First-principles data

[harmonic transition-state theory on r2SCAN+rVV10//rev-vdW-DF2] transfer of the cyclic CCHCHCHCH ligand from adsorbed Ir(cyclo[CCHCHCHCH])(C₂H₄)₂ to the Ir(111) surface, giving Ir(C₂H₄)₂* and cyclo[CCHCHCHCH]* (remark: the same calculation in rev-vdW-DF2 missed its lab check on barriers; an adsorbate's ring lies on the surface, and has nearly left its metal; the saddle has no imaginary mode on a rigid slab; the saddle is mainly another motion than the bond's breaking): log₁₀ of the forward rate constant kf (s⁻¹) at 200 °C = 4.7, log₁₀ of the forward rate constant kf (s⁻¹) at 300 °C = 6.3, log₁₀ of the forward rate constant kf (s⁻¹) at 400 °C = 7.4
[harmonic transition-state theory on r2SCAN+rVV10//rev-vdW-DF2] reaction Ru(CH3)Cp(CO)2* + H* → Ru(CH3)(CO)2* + CpH* on Ru(0001) precovered with 10.1 H per nm², 1.59 nm² of surface per periodic cell (remark: the same calculation in rev-vdW-DF2 missed its lab check on clean surfaces' barriers; the layer rearranges into a higher form than its reference, and a lower one may exist; the search may have missed a lower arrangement of the layer; the path may rise further; only an estimate, as no saddle converged; may be too fast, as any rise to the separated fragments isn't counted): log10 of the forward rate constant in s⁻¹ at 200 °C, per site at unit coverages = -16.3, log10 of the forward rate constant in s⁻¹ at 300 °C, per site at unit coverages = -10.9, log10 of the forward rate constant in s⁻¹ at 400 °C, per site at unit coverages = -7.0